* monoclinic zirconium oxide, (Ta<sub>Zr</sub> + Y<sub>Zr</sub>) complex, charge +1, spin 1/2, about C1 symmetry, nucleus: O with 3 Zr at 2.07 to 2.18 Å, 2.68 Å from the atom with the most spin: hybrid DFT (HSE06) spin-up minus spin-down p occupation in the atom's PAW sphere 0.054 electrons
* formation of CH<sub>3</sub>CH<sub>2</sub>O* and H* from CH<sub>3</sub>CH<sub>2</sub>OH* on the Mo(110) slab with EtCp preadsorbed at a surface density of 2.3 nm⁻², lateral cell area: 1.75 nm²: optB88-vdW//rev-vdW-DF2 (remark: the same calculation in rev-vdW-DF2 missed its lab check on clean surfaces' barriers; any barrier to entering the layer is left out) transition-state energy relative to the gas-phase reactant -0.45 eV
* perovskite-phase CaTiO<sub>3</sub> with Bi occupying 1 of the Ca sites and Sc occupying 1 of the Ti sites in 8 formula units, SG P1, 1 SQS cell, unstressed, pc axes a ≤ b ≤ c: DFT (PBEsol) (remark: not checked against measurements; the perovskite cell's tilts and polarity may come from its cation order; functionals disagree on how polar it is; includes local shifts around the defects) avg. Ti polar shift ∥ a 0.042 Å, mean Ti polar displacement along the b axis 0.020 Å, average Ti polar off-centering along c 0.063 Å
* lone Ge ad-atom on Cu(100): transition-state theory on PBEsol with r2SCAN+rVV10's prefactor (remark: the same calculation in r2SCAN+rVV10 missed its lab check on barriers; the prefactor is assumed, and may be tenfold off) adatom-surface atom exchange rate per path at 25 °C 0.48 s⁻¹, adatom-surface atom exchange rate per path at 100 °C 190 s⁻¹, adatom-surface atom exchange rate per path at 250 °C 170000 s⁻¹, adatom-surface atom exchange rate per path at 400 °C 7.5e+06 s⁻¹
* AlH(CH<sub>3</sub>)<sub>2</sub>* dissociating into Al(CH<sub>3</sub>)<sub>2</sub>* and H* on Al/Ni-terminated NiAl (110) precovered with 2.4 1-dimethylamino-2-propoxide per square nanometre, 1.64 nm² cell, dmap: 1-dimethylamino-2-propoxide: rev-vdW-DF2 (remark: this method puts whole depositions too far uphill; the layer rearranges into a higher form than its reference, and a lower one may exist; an adsorbed state may be short-lived; the layer rearranges into a lower form than its reference; the layer has a lower arrangement that the search missed) energy change of the surface reaction, each species adsorbed on its own -0.07 eV
* SnF4(001), reaction SnI3* + F* + HI(g) → SnI4* + HF(g) at a top Sn atom (originally bonded to 6 F), 1.65 nm² cell: rev-vdW-DF2//r2SCAN+rVV10 (remark: not checked against measurements; a state may be metastable) ΔE<sub>rxn</sub> for the ligand-uptake step -0.29 eV
* the reaction Cu(hfac)(cod)* → Cu(hfac)* + cod* on Al-terminated θ-CuAl2(001) precovered with 13.7 H per nm², 1.83 nm² cell, cod: 1,5-cyclooctadiene, hfac: hexafluoroacetylacetonate: optB88-vdW//rev-vdW-DF2 (remark: the same calculation in rev-vdW-DF2 missed its lab check on clean surfaces' barriers; the barrier may be too high, as the path starts above the reactants' lowest state; the surface itself rearranges; the layer rearranges into a higher form than its reference, and a lower one may exist; may include a further rebuilding of the surface; the path may rise further; any barrier to entering the layer is left out; only an estimate, as no saddle converged; further bonds break past the saddle) transition-state energy relative to the gas-phase reactant -2.35 eV
* niobium monoarsenide in I4<sub>1</sub>md, unsupported (112) film with a thickness of 0.68 nm, made, thickness: 6 atomic layers, non-equivalent faces, top termination: Nb, top-side adsorbate: Cl (ordered, 3.2 atoms/nm²), T = 300 K, J ∥ [11-1]: DFT (r2SCAN) (remark: not checked against measurements; magnetic here, unlike the bulk, perhaps spuriously; functionals differ widely on its moments; very sensitive to the Fermi level; for the clean film: gapped, so only thermal carriers conduct and the value is very unsure) G<sub>bal</sub>/G<sub>bal</sub>,clean along the same crystal direction 1.36